Computed values

hydroxylated monoclinic ZrO2(-111), with 4.5 bridging OH per nm², reaction RuCpEt(CO)2 → Ru(C5H5)(CO)2* + Et* (RuCpEt(CO)2 = dicarbonyl(cyclopentadienyl)(ethyl)ruthenium), 1.33 nm² cell
functional: r2SCAN+rVV10
remark: this method missed its lab check on barriers; a higher saddle may lie on the way; a lower path may exist; the saddle covers only part of the step
activation barrier (from the adsorbed state): 2.00 eV
transition-state energy (relative to the separated reactants): 1.05 eV

OH-terminated SiO$_2$(101) (α-cristobalite, single silanols, 4.9 OH nm⁻²), etch step (*O)2SiF2 + H2S(g) → (*O)SiF2(SH) + *OH (H2S breaking the Si-O back bond; once the site has reacted with 1 HF), 1.63 nm² slab model
functional: RPBE//r2SCAN+rVV10
remark: r2SCAN+rVV10 missed its lab check on barriers; a higher saddle may lie on the way
activation barrier (from the adsorbed state): 1.90 eV
transition-state energy (relative to the separated reactants): 1.74 eV
reverse barrier: 0.81 eV

(3 NH$_2$ + 1 NH$_3$) per 4 top Al atoms on AlN(0001), reaction Ru(tmm)(CO)3 → Ru(tmm)(CO)2* + CO (Ru(tmm)(CO)3 = tricarbonyl(trimethylenemethane)ruthenium), slab cell with a surface area of 1.00 nm²
functional: HSE06-D3(BJ)//r2SCAN+rVV10
remark: r2SCAN+rVV10 missed its lab check on barriers; the polar slab has an unscreened field; the saddle may be that of another motion
activation barrier (from the adsorbed state): 1.92 eV
transition-state energy (relative to the separated reactants): 1.38 eV

H-terminated Si(001)-(2×1) under −3.0% in-plane strain, reaction PH3(g) + H* → PH2* + H2(g) (exchange with a surface group; the two bonds swap partners) at a surface Si atom, lateral cell area of 2.22 nm²
functional: rev-vdW-DF2//r2SCAN+rVV10
remark: not checked against measurements
activation barrier (from the adsorbed state): 2.01 eV
transition-state energy (relative to the separated reactants): 1.85 eV
reverse barrier (from the adsorbed products): 2.17 eV
overall barrier (largest rise from any state to a later one, desorption included): 2.01 eV

clean (100)-oriented TiN surface, reaction TiI4 → TiI3* + I*, slab cell with a surface area of 1.16 nm²
functional: rev-vdW-DF2//r2SCAN+rVV10
remark: r2SCAN+rVV10 missed its lab check on barriers
activation barrier (from the adsorbed state): 0.74 eV
transition-state energy (relative to the separated reactants): -3.10 eV

amorphous Si3N4 with 4.3 NH2 and 4.3 NH per nm², reaction C6H4N3* + H2O → benzotriazole + OH* at a full inhibitor layer of benzotriazole (bound by benzotriazole + NH2* → C6H4N3* + NH3; 3.4 per nm²), 1.16 nm² cell
functional: HSE06-D3(BJ)//r2SCAN+rVV10
remark: r2SCAN+rVV10 missed its lab check on layers' densities and losses; its edge-sharing tetrahedra may be unusually reactive; one patch of a glass that a learned potential made; the saddle covers only part of the step; the slab has a lower form; the top comes before the co-reactant splits
activation barrier (from the adsorbed state): 1.82 eV
transition-state energy (relative to the separated reactants): 1.26 eV

amorphous Al2O3 with 7.2 OH per nm², reaction O-H* + PH2(tBu) → O-PH2* + isobutane (PH2(tBu) = (tert-butyl)phosphine), 1.11 nm² cell
functional: ωB97M-V//r2SCAN+rVV10
remark: r2SCAN+rVV10 missed its lab check on barriers; one patch of a glass that a learned potential made; other bonds change too; the slab has a lower form
activation barrier (from the adsorbed state): 3.04 eV
transition-state energy (relative to the separated reactants): 2.09 eV

amorphous HfO$_2$ surface bearing 6.7 OH groups per nm², reaction OH* + PhPO3H2 → C6H6O3P* + H2O (with further changes of bonds; PhPO3H2 = phenylphosphonic acid), slab cell with a surface area of 1.19 nm²
functional: r2SCAN+rVV10
remark: this method missed its lab check on barriers; one patch of a glass that a learned potential made
activation barrier (from the adsorbed state): 0.10 eV
transition-state energy (relative to the separated reactants): -2.02 eV

p(2×2) buckled-dimer reconstruction of clean Ge(100), etch step ClF3(g) → ClF2 (on 1 Ge) + F (on 1 Ge) (ClF3 breaking its Cl-F bond), 1.28 nm² slab model
functional: r2SCAN+rVV10
remark: not checked against measurements; no saddle was found
activation barrier (from the start of the path): 0.00 eV

H-terminated Si$_{0.5}$Ge$_{0.5}$(001)-(2×1) apart from the reaction site, pseudomorphically strained to Si (−2.0%), reaction Si2H6(g) → SiH3* + SiH3* (dissociative adsorption) at the two atoms of one dimer (bare Ge and bare Ge), lateral cell area of 2.36 nm²
functional: r2SCAN+rVV10
remark: this method missed its lab check on barriers; one random arrangement of the alloy
activation barrier (from the adsorbed state): 0.43 eV
transition-state energy (relative to the separated reactants): -0.02 eV
reverse barrier: 2.13 eV
overall barrier (largest rise from any state to a later one): 0.43 eV

clean GaAs(001)-β2(2×4), reaction GaCl3(g) → GaCl2* + Cl* (dissociative adsorption; GaCl2 goes to the Ga atom and Cl to the As atom) at a threefold atom at the trench's edge and the dimer atom that it bears (bare Ga and bare As), 2.55 nm² cell
functional: RPBE//r2SCAN+rVV10
remark: r2SCAN+rVV10 missed its lab check on barriers; one fragment hasn't reached its own site
activation barrier (from the adsorbed state): 1.75 eV
transition-state energy (relative to the separated reactants): 1.05 eV

fluorinated wurtzite ZnO(10-10), with 11.9 F per nm², ligand transfer F* + AlCl3 → Cl* + AlFCl2, which hands Cl to a top Zn atom (originally bonded to 4 F and 1 O), 1.34 nm² cell
functional: rev-vdW-DF2//r2SCAN+rVV10
remark: r2SCAN+rVV10 missed its lab check on barriers; a higher saddle may lie on the way; a lower path may exist; other bonds change too; the surface is metastable, as it has a lower form
activation barrier (from an intermediate): 0.54 eV
transition-state energy (relative to the separated reactants): -1.67 eV
reverse barrier (from an intermediate): 1.42 eV
overall barrier (largest rise from any state to a later one, desorption included): 2.39 eV

bare W(110), reaction Si2Cl6 → Si2Cl5* + Cl*, 1.13 nm² cell
functional: optB88-vdW//r2SCAN+rVV10
remark: r2SCAN+rVV10 missed its lab check on barriers; a lower, reacted state exists
activation barrier (from the adsorbed state): 0.18 eV